Computed values

formula; space group; functional; result
ZrMg3; P4/nmm; DFT-r2SCAN; resistivity times mean free path along worst axis 23.7 ×10⁻¹⁶ Ω m²
AuNiMn; Imm2; DFT-r2SCAN; resistivity times mean free path along worst axis 39.0 ×10⁻¹⁶ Ω m²
Y4PSe2; R-3m; r2SCAN+rVV10; resistivity times mean free path along worst axis 83.4 ×10⁻¹⁶ Ω m²
Sc3As2; Pnma; DFT-r2SCAN; resistivity times mean free path along worst axis 74.1 ×10⁻¹⁶ Ω m²
AuAg3Pd2; Cmmm; DFT-r2SCAN; resistivity times mean free path along worst axis 15.1 ×10⁻¹⁶ Ω m²
Au2Er5Sb; I4/mcm; DFT-r2SCAN; resistivity times mean free path along worst axis 31.3 ×10⁻¹⁶ Ω m²
Sn2PtLa2; C2/m; DFT-r2SCAN; resistivity times mean free path along worst axis 44.4 ×10⁻¹⁶ Ω m²
Zn3Ba2Ge5; Ibam; DFT-r2SCAN; resistivity times mean free path along worst axis 106 ×10⁻¹⁶ Ω m²
InPd8Sb2; C2/m; DFT-r2SCAN; resistivity times mean free path along worst axis 18.7 ×10⁻¹⁶ Ω m²
Tb5Ge3B; P6_3/mcm; DFT-r2SCAN; resistivity times mean free path along worst axis 48.3 ×10⁻¹⁶ Ω m²
Al2Zn2AgCu2; C2/m; DFT-r2SCAN; resistivity times mean free path along worst axis 13.5 ×10⁻¹⁶ Ω m²
Rh5Hf4Ca; P4/mmm; DFT-r2SCAN; resistivity times mean free path along worst axis 18.5 ×10⁻¹⁶ Ω m²
Zr3C2N; C2/c; DFT-r2SCAN; resistivity times mean free path along worst axis 16.4 ×10⁻¹⁶ Ω m²
AlFe6Ti5; Immm; DFT-r2SCAN; resistivity times mean free path along worst axis 27.7 ×10⁻¹⁶ Ω m²
SnHg3Ba2; Cm; DFT-r2SCAN; resistivity times mean free path along worst axis 62.8 ×10⁻¹⁶ Ω m²
MnNaI4; C2/m; r2SCAN+U+rVV10; "resistivity times mean free path along worst axis 246 ×10⁻¹⁶ Ω m²; spin polarisation of current 97 %"
In4Pd5Zr; P4/mmm; DFT-r2SCAN; resistivity times mean free path along worst axis 25.7 ×10⁻¹⁶ Ω m²
Pt3La2Ca2; R-3m; DFT-r2SCAN; resistivity times mean free path along worst axis 22.5 ×10⁻¹⁶ Ω m²
Ni2Co; C2/m; DFT-r2SCAN; "resistivity times mean free path along worst axis 9.19 ×10⁻¹⁶ Ω m²; spin polarisation of current 57 %"
Zn3Au4AgBa2; P-4m2; DFT-r2SCAN; resistivity times mean free path along worst axis 23.0 ×10⁻¹⁶ Ω m²
Ba3Pt3Zn; C2/m; DFT-r2SCAN; resistivity times mean free path along worst axis 71.1 ×10⁻¹⁶ Ω m²
Sn2RuMg8; Immm; DFT-r2SCAN; resistivity times mean free path along worst axis 28.1 ×10⁻¹⁶ Ω m²
Sn3Sr9N2; P-3m1; DFT-r2SCAN; "resistivity times mean free path along worst axis 54.7 ×10⁻¹⁶ Ω m²; spin polarisation of current -19 %"
Zn4Pd4Hf3; Immm; DFT-r2SCAN; resistivity times mean free path along worst axis 33.1 ×10⁻¹⁶ Ω m²